Calculated properties

Within DFT-HSE06, C on B's site next to interstitial H in BN (space group F-43m) (charge +1, spin 1/2, about C3v symmetry, nucleus: N with 1 C at 1.44 Å and 3 B at 1.57 to 1.62 Å, 1.44 Å from the atom with the most spin, mean of 3 alike) is found to have a principal ¹⁴N hyperfine value (smallest in size) of 1.61 MHz, a principal ¹⁴N hyperfine value (middle in size) of -5.22 MHz, a principal ¹⁴N hyperfine value (largest in size) of -5.91 MHz and a core-polarization part of the isotropic ¹⁴N hyperfine coupling of -0.93 MHz.